Task: estimate the PBEsol ΔSCF on r²SCAN+rVV10 geometries result for a C atom (in a molecule with no bond to the surface; bonded to 2 H, C and Si) of intact adsorbed (3-aminopropyl)triethoxysilane on amorphous SiO2 with 4.1 OH per nm² (coverage 0.69 per nm²) (remark: its lab check passed, but had no case like this; one small patch, and a learned potential made the glass; the surface is metastable, as it has a lower form).
Answer: core-level C 1s binding energy (from the vacuum level of the adsorbate-free surface, calibrated to one measured line) 290.12 eV